DFT results

r2SCAN predicts that Sr4AlIrO8 in P21/c, No. 14 has an absolute value of the spin moment μ_S at the Ir site (SOC included) of 0.73 μB and a total spin moment M_spin with spin–orbit coupling (SOC) of 1.80 μB per formula unit. r2SCAN predicts that VNi3Pt in Cm, No. 8 has an absolute value of the spin moment μ_S at the V site (SOC included) of 0.20 μB, an absolute value of the spin moment μ_S at the Ni site (SOC included) of 0.41 μB and a total spin moment M_spin with spin–orbit coupling (SOC) of 1.00 μB per formula unit. r2SCAN+U predicts that MgFeSnO4 in Imma, No. 74 has an absolute value of the spin moment μ_S at the Fe site (SOC included) of 3.48 μB. r2SCAN+U predicts that Tl2Co(H2P2O7)2·2H2O in P-1, No. 2 has an absolute value of the spin moment μ_S at the Co site (SOC included) of 2.65 μB and a total spin moment M_spin with spin–orbit coupling (SOC) of 3.00 μB per formula unit.